Computed values

Q: What does PBEsol+DMFT give for CoPdNi₄ in No. 12 (uniaxially strained by -1.5% along [100])?
A: The maximum long-time d-shell magnetic moment in the paramagnetic phase is 1.497 μB, the largest instantaneous d-shell magnetic moment is 1.836 μB and the quasiparticle mass enhancement factor m*/mb is 2.977.

Q: What does PET-OMat-S (machine-learned potential) give for PbCd2SSe2 in P3m1 (remark: without LO-TO splitting)?
A: The ω_max(Γ) is 226 cm-1.

Q: What does SCAN0 give for Pb₂Mg₂SSe₃ in No. 156?
A: The calculated Eg^dir is 3.019 eV.

Q: What does DFT (r2SCAN) give for Mg₂Y₃Sn in No. 164?
A: The c33 is 120.0 GPa, the c44 is 26.85 GPa, the Poisson's ratio (Hill) is 0.259, the polycrystalline longitudinal elastic wave velocity vl is 4.572 km/s, the vt (polycrystal) is 2.608 km/s and the Debye temperature from elastic constants is 288.7 K.